Computed values

CsNpCl6 (R-3m) by r²SCAN+U → formation energy from the elements -1.9 eV per atom
ZnGaON (P3m1) by DFT (r2SCAN) → formation energy from the elements -1.1 eV per atom
Ac6CmO12 (R-3) by DFT (r2SCAN) → formation energy from the elements -3.4 eV per atom
Rb4CdF6 (R-3c) by DFT (r2SCAN) → formation energy from the elements -2.8 eV per atom
Ag2GaAl (R3m) by DFT (r2SCAN) → formation energy from the elements 0.0 eV per atom
LiAg2NbSe4 (P-42m) by r²SCAN+rVV10 → formation energy from the elements -0.7 eV per atom
ThMn12-type YFe12 (I4/mmm) by DFT (r2SCAN) → formation energy from the elements 0.0 eV per atom
SrNi2Al5 (Immm) by DFT (r2SCAN) → formation energy from the elements -0.5 eV per atom
Sc2Pt4GaGe (Amm2) by DFT (r2SCAN) → formation energy from the elements -1.1 eV per atom
Sr2PdBi2 (C2/m) by r²SCAN+rVV10 → formation energy from the elements -0.9 eV per atom
Ti4Mo3Ga (Pmmm) by DFT (r2SCAN) → formation energy from the elements -0.2 eV per atom
YAg2Au8 (C2/m) by DFT (r2SCAN) → formation energy from the elements -0.3 eV per atom
Ba3Mg9Ag2 (Immm) by DFT (r2SCAN) → formation energy from the elements 0.0 eV per atom
tetragonal rutile VO2 by r²SCAN+U → formation energy from the elements -2.5 eV per atom; vs lab value: formation enthalpy -713 kJ/mol (tetragonal)
La3AsO3 (R-3) by DFT (r2SCAN) → formation energy from the elements -3.1 eV per atom
MgTaOsAl (F-43m) by DFT (r2SCAN) → formation energy from the elements -0.4 eV per atom
Pd2PtBi6 (P-31m) by r²SCAN+rVV10 → formation energy from the elements -0.2 eV per atom
TaPt3 (P21/m) by DFT (r2SCAN) → formation energy from the elements -0.8 eV per atom
SnAs2Te4 (Cmcm) by r²SCAN+rVV10 → formation energy from the elements 0.0 eV per atom
ZnIn8Sn2 (C2/m) by DFT (r2SCAN) → formation energy from the elements 0.1 eV per atom
Li2GaBO4 (I-4) by DFT (r2SCAN) → formation energy from the elements -2.4 eV per atom
BaCa(BO3)F (Cm) by DFT (r2SCAN) → formation energy from the elements -3.3 eV per atom
HfTaC (Pnma) by DFT (r2SCAN) → formation energy from the elements -0.7 eV per atom
La2IrPtIn4 (Amm2) by DFT (r2SCAN) → formation energy from the elements -0.8 eV per atom